{"formula": "AgIn2Sn2", "sg": "I4/mmm", "case": "+1% uniaxial strain along [110]", "xc": "LDA", "density of states within about 0.2 eV of the Fermi energy [states/eV per atom]": 0.398}
{"formula": "cubic Laves phase TaCo2", "case": "+1.2% uniaxial strain parallel to [001]", "xc": "PBE", "density of states within about 0.2 eV of the Fermi energy [states/eV per atom]": 1.422, "DOS spin polarization near EF [%]": -24.66, "maximum spin magnetic moment on a single atom [μ_B]": 0.381, "E(ε) − E(0) [meV/atom]": 1.525, "tension-positive uniaxial stress [GPa]": 3.256}
{"formula": "NbAl2", "sg": "#225", "xc": "WC", "remark": "doubtful", "density of states within about 0.2 eV of the Fermi energy [states/eV per atom]": 1.119, "average Fermi velocity [10⁵ m/s]": 3.710}
{"formula": "Ag2PbSiO4", "sg": "#47", "xc": "PBE+D3(BJ)", "density of states within about 0.2 eV of the Fermi energy [states/eV per atom]": 0.204}
{"formula": "YReIr2Si2", "sg": "Cmmm", "xc": "LDA", "remark": "doubtful", "density of states within about 0.2 eV of the Fermi energy [states/eV per atom]": 0.755}
{"formula": "Ge2SiC", "sg": "#156", "case": "1 GPa", "xc": "GFN1-xTB (tight binding)", "density of states within about 0.2 eV of the Fermi energy [states/eV per atom]": 0.448, "average Fermi velocity [10⁵ m/s]": 5.318}
{"formula": "PtGe", "sg": "#164", "xc": "LDA", "density of states within about 0.2 eV of the Fermi energy [states/eV per atom]": 0.375}
{"formula": "PtNiSi", "sg": "#216", "case": "10 GPa", "xc": "r²SCAN", "density of states within about 0.2 eV of the Fermi energy [states/eV per atom]": 0.546, "average Fermi velocity [10⁵ m/s]": 7.364}